Computed values

Within MACE-MPA-0 (machine-learned potential), CoPtSi2 (P21, #4) is found to have a K0 of 207 GPa.
Y4As2Se3 (P-6m2, #187) was studied in DFT-r2SCAN, where its K0 equals 60 GPa.
Measurements on Ge (diamond, Fd-3m) find a bulk modulus of 75 GPa (single crystal, adiabatic). hexagonal-diamond Ge (P63/mmc, #194) was studied in PET-OMAD-S (machine-learned potential), where its K0 equals 60 GPa.
SiGe (Cm, #8) was studied in GFN1-xTB (tight binding), where its K0 equals 78 GPa.
Within MACE-MPA-0 (machine-learned potential), TiTaAl4 (Imma, #74) is found to have a K0 of 141 GPa.
Within MACE-MPA-0 (machine-learned potential), MnZnSSe (Cm) is found to have a K0 of 50 GPa.
InGa5N2As4 (Pm, #6) was studied in PET-OMAD-S (machine-learned potential), where its K0 equals 82 GPa.
ZrMoN2 (R-3m) was studied in PET-OMat-S (machine-learned potential), where its K0 equals 288 GPa.
Within PET-OMat-S (machine-learned potential), CoNiC2O6 (R-3) is found to have a K0 of 122 GPa.
AgCu5Cl6 (P3m1, #156) was studied in DFT (LDA), where its K0 equals 67 GPa.
RuAl2 (I4/mmm, #139) was studied in DFT-r2SCAN, where its K0 equals 185 GPa.
Within MACE-MPA-0 (machine-learned potential), HfTiS4 (P21/m) is found to have a K0 of 74 GPa.
Cs2TeCl3Br3 (R3m) was studied in PET-OMAD-S+D3(BJ) (machine-learned potential), where its K0 equals 16 GPa.
Experimentally, NiAl (Pm-3m) has a bulk modulus of 166 GPa. Within MACE-MPA-0 (machine-learned potential), B2 NiAl is found to have a K0 of 171 GPa.
Within SevenNet-0 (machine-learned potential), Ni2GeSi (Pmn21, #31) is found to have a K0 of 149 GPa.
Within DFT-PBE, LiInOTe (Pmm2) is found to have a K0 of 35 GPa.
TiHfCN (P4/mmm) was studied in DFT-r2SCAN, where its K0 equals 262 GPa.
Within PET-OMat-S (machine-learned potential), In4PAsSb2 (I-4, #82) is found to have a K0 of 43 GPa.
Within vdW-DF2, YScInN3 (P3m1, #156) is found to have a K0 of 142 GPa.
YCd3 (Fm-3m, #225) was studied in SevenNet-0 (machine-learned potential), where its K0 equals 54 GPa.
Mg4HfN4 (P-43m, #215) was studied in PET-MAD-S 1.6 (machine-learned potential), where its K0 equals 132 GPa.
Within DFT-r2SCAN, InAlP2 (P-4m2, #115) (lattice fixed to that of GaAlP2) is found to have a K0 of 126 GPa.
FeCo2Pd (P4/mmm, #123) was studied in PET-OMat-S (machine-learned potential), where its K0 equals 169 GPa.
Within PET-MAD-S 1.6 (machine-learned potential), TiNbCN (P4/mmm) is found to have a K0 of 253 GPa.
Measurements on unstrained CoAl (CsCl type, Pm-3m) find a bulk modulus of 162 GPa. CoAl (Pm-3m, #221) (lattice fixed to that of RuAl) was studied in DFT-r2SCAN, where its K0 equals 64 GPa.
AuAg2Sn (P-6m2, #187) was studied in MACE-MPA-0 (machine-learned potential), where its K0 equals 66 GPa.
Within PET-OMat-S (machine-learned potential), NiMo2 (I4/mmm, #139) is found to have a K0 of 217 GPa.
Experimentally, BN (4-coordinate) has a bulk modulus of 369 GPa. BN (P-6m2, #187) was studied in vdW-DF-cx, where its K0 equals 152 GPa.
AlGa2P2As (Imm2, #44) was studied in PET-OMAD-S (machine-learned potential), where its K0 equals 74 GPa.
Within GFN1-xTB (tight binding), Ga5As4Sb (Cm, #8) is found to have a K0 of 56 GPa.
Within PET-OMat-S+D3(BJ) (machine-learned potential), Cd5S2Se2Te (R3m, #160) is found to have a K0 of 50 GPa.
Within PET-OMat-S (machine-learned potential), Ni8Ge3Si5 (Pm, #6) is found to have a K0 of 152 GPa.